Calculated properties

formula; space group; system; functional; remark; directionally averaged κL at 300 K from the r2SCAN+U phonon BTE with one element's mass altered [W/m-K]; κL along the highest-κL direction with one element's mass modified (BTE, r²SCAN+U, 300 K) [W/m-K]; lowest directional κL at 300 K (r2SCAN+U, phonon BTE, one element's mass altered) [W/m-K]; r²SCAN+U Boltzmann-transport phonon thermal conductivity anisotropy factor (maximum/minimum) at 300 K with one element's atomic mass altered; average κL without isotope scattering at 300 K (r2SCAN+U BTE, one element's mass changed) [W/m-K]; κ_lat(300 K) along the a axis from the BTE with r2SCAN+U force constants and mass substitution on one element [W/m-K]
monoclinic Sr3CuMnO6; C2/c, monoclinic; temperature: 300, grain: 50, mass of: Cu, mass: 300.0; Boltzmann equation in r2SCAN+U, with Cu's mass set to 300; without scattering by spins; 4.04; 5.40; 3.00; 1.80; 4.10; 4.54